Simulation summary

Q: What does DFT (r2SCAN) give for TaAg in Pm-3m?
A: The volume is 17.6 Å³/atom.